Within LDA, rhombohedral In2Al5P3As4 [R3m] (uniaxially strained by -4.5% along [0001], zero transverse strain) is found to have a strain energy per atom of 21.95 meV atom⁻¹ and a uniaxial stress (tension positive) of -7.006 GPa.